First-principles data

## C14H4Cl2N2O6 (space group P2_1/c)
r²SCAN+rVV10 results
Cl quadrupolar coupling constant CQ (absolute value): 73.0 MHz
highest Cl NQR frequency: 37.0 MHz

## Sr3BiRhO6 (space group R-3c)
DFT-r2SCAN results
mean Bader charge on strontium atoms: 1.59 e
mean Bader charge on bismuth atoms: 1.68 e
mean Bader charge on rhodium atoms: 1.22 e
mean Bader charge on oxygen atoms: -1.28 e